Calculated properties

1. gas-phase dissociative electron attachment e⁻ + ZrCl3(OEt) → ZrCl2(OEt)⁻ + Cl: CCSD(T)//ωB97X-D3(BJ) (remark: not checked against measurements) thermodynamic threshold energy at 0 K 3.98 eV
2. monoclinic ZrO2, pair made of a chlorine substitutional on oxygen and a tantalum substitutional on zirconium, charge 0, spin 1, on the O site with 3 Zr at a mean 2.09 Å, about C1 symmetry, nucleus: Zr with 6 O at 2.03 to 2.26 Å and 1 Cl at 2.61 Å, 3.63 Å from the atom with the most spin: DD-PBE0 on HSE06 geometries (remark: hardly checked against measurements for such a metal; the isotropic part lacks core polarization) ⁹¹Zr anisotropic hyperfine coupling constant b (A∥ = a + 2b) -0.48 MHz
3. SrF2(111) facet, reaction Sr* + TMEDA(g) → Sr(TMEDA)* (TMEDA = tetramethylethylenediamine) at a top Sr atom (originally bonded to 7 F), 1.29 nm² cell: HSE06-D3(BJ)//r2SCAN+rVV10 (remark: not checked against measurements) reaction energy of ligand uptake -1.10 eV
4. clean AlSb(110), reaction H2O(g) → OH* + H* (dissociative adsorption; OH goes to the Al atom and H to the Sb atom) at two bonded surface atoms (bare Al and bare Sb), 1.61 nm² cell: transition-state theory on r2SCAN+rVV10 (remark: this method missed its lab check on barriers) log10 r (r in s⁻¹ per free site), from the gas phase at 1 Torr and 400 °C 4.1, log10 r (r in s⁻¹ per free site), from the gas phase at 1 Torr and 550 °C 3.9, log10 r (r in s⁻¹ per free site), from the gas phase at 1 Torr and 700 °C 3.8, log10 of the rate constant in s⁻¹ from the adsorbed state at 400 °C 5.9, log10 of the rate constant in s⁻¹ from the adsorbed state at 550 °C 7.3, log10 of the rate constant in s⁻¹ from the adsorbed state at 700 °C 8.2
5. bare (001) surface of monoclinic HfO2, Xe atom (bonded to 2 F) of intact adsorbed XeF2, coverage 0.95 per nm²: r2SCAN ΔSCF on r2SCAN+rVV10 geometries (remark: not checked against measurements; the surface is metastable, as it has a lower form; at best metastable, as a reacted form is lower; less sure, as electrons probably drifted into a level that the hole pulls down) Xe 3d5/2 binding energy shift relative to Xe bonded to 2 F in gas-phase XeF2 -1.61 eV, screening contribution to the Xe 3d5/2 binding energy shift with respect to Xe bound to 2 F atoms in gaseous XeF2 -2.40 eV
6. the reaction Ti(N(CH3)2)4* → Ti(N(CH3)2)3* + N(CH3)2* on Si-terminated C54-TiSi2(111) precovered with 7.7 CH3 per nm², 1.82 nm² cell: optB88-vdW//rev-vdW-DF2 (remark: the same calculation in rev-vdW-DF2 missed its lab check on clean surfaces' barriers; the surface itself rearranges; the barrier may be too high, as the path starts above the reactants' lowest state; the layer rearranges into a higher form than its reference, and a lower one may exist) energy barrier for the surface reaction from the adsorbed initial state 2.26 eV
7. AlN, pair made of a zinc substitutional on aluminum and a zirconium substitutional on aluminum, charge -1, spin 1/2, about Cs symmetry, nucleus: N with 3 Al at 1.84 to 1.87 Å and 1 Zr at 2.13 Å, 2.13 Å from the atom with the most spin, mean of 2 alike: r2SCAN on HSE06 geometries (remark: in a test radical the isotropic part was over 25% off the all-electron value) ¹⁴N isotropic hyperfine coupling constant 0.64 MHz, axial part b of the ¹⁴N hyperfine interaction (A∥ = a_iso + 2b) 1.64 MHz
8. CH3CH(CH3)OH adsorbed on Ir(111) precovered with 3.1 acac per nm², 1.61 nm² cell, acac: acetylacetonate: optB88-vdW//rev-vdW-DF2 (remark: the same calculation in rev-vdW-DF2 missed its lab check on clean surfaces; the layer has a lower arrangement that the search missed; the search may have missed a lower arrangement of the layer; the clean surface's cell may differ in width; it binds differently on the clean surface) ΔΔE_ads vs. clean surface (positive = weaker binding) 0.36 eV
9. adsorbed H2O on Ru(0001) with preadsorbed CH3 at 6.9 per nm², 1.02 nm² cell: RPBE//rev-vdW-DF2 (remark: the same calculation in rev-vdW-DF2 missed its lab check on clean surfaces) adsorption energy E_ads (negative = bound) 0.16 eV, ΔΔE_ads vs. clean surface (positive = weaker binding) 0.33 eV
10. (101) surface of α-cristobalite SiO2 with 4.9 Q³ silanols/nm², band of the O-H stretch of OH bonded to Hf and Si (one mode per cell) at the reacting site before the step Hf-O-H* + SiH(NMe2)3 → Hf-O-SiH(NMe2)2* + HNMe2 (earlier: HfCl4 binds at O-H and loses Cl as HCl, then H2O replaces the grafted group's Cl with OH, releasing HCl (three times)), 1.6 nm² cell: rev-vdW-DF2 (remark: such values missed their lab check in r2SCAN+rVV10) ω_harm 3574 cm⁻¹
11. single Ta adatom at a square-microfacet (A-type) step on the Re(0001) surface: transition-state theory on RPBE with r2SCAN+rVV10's prefactor (remark: the same calculation in r2SCAN+rVV10 missed its lab check on barriers) hopping rate per path for step descent at 25 °C 6.1e-06 s⁻¹, hopping rate per path for step descent at 100 °C 0.021 s⁻¹, hopping rate per path for step descent at 250 °C 220 s⁻¹, hopping rate per path for step descent at 400 °C 37000 s⁻¹
12. MgO, pair made of a gallium substitutional on magnesium and a scandium substitutional on magnesium, in its lowest form at each charge: DFT-r2SCAN (remark: the supercell may bias an open shell's anisotropy; not checked against measurements) lowest principal elastic dipole moment at charge -1 and E_F = E_v (positive sign: defect expands the lattice) 14.5 eV, second-largest principal value of the elastic dipole tensor P_ij at q = -1 with the Fermi level at the valence band edge (positive sign for expansion) 21.4 eV, maximum eigenvalue of the elastic dipole tensor P_ij for q = -1 and E_F = E_VBM (positive = expansive) 22.9 eV